{"formula": "SnZrSe4", "sg": "I-4", "case": "+1% biaxial strain in the (001) plane", "xc": "r2SCAN meta-GGA", "reciprocal of the direction-averaged inverse hole effective mass [mₑ]": 0.897, "E(ε) − E(0) [meV atom⁻¹]": 0.110, "average in-plane stress (tensile positive) [GPa]": 0.071}
{"formula": "cubic TaW2Nb", "sg": "F-43m", "xc": "DFT (PBEsol)", "crystal density [g cm⁻³]": 16.19, "average nearest-neighbor distance [Å]": 2.775, "lattice constant a [Å]": 6.408, "⟨d⟩ from the Nb site to its 8 NNs [Å]": 2.775}